Computed values

crystal; system; method; remark; initial-state contribution to the O 1s binding energy shift from the average over O atoms in the defect-free film [eV]; O 1s binding energy shift in the initial-state approximation, relative to the same atom without the defect [eV]
InGaZnO4 in the amorphous phase; "O atom (bonded to 1 In and 2 Ga; 2.63 Å from the defect) at interstitial H (charge -1; as H on metal; nearest metals Zn at 1.6 Å, Zn at 1.8 Å, Ga at 2.6 Å, Zn at 2.7 Å and In at 3.2 Å)"; r2SCAN meta-GGA; "not checked against measurements; a learned potential made the glass; usually not the lowest form at this charge; without the cell's charged background, about 0.2 eV higher per unit of positive charge; with the core hole its sign may differ"; 0.32; -0.15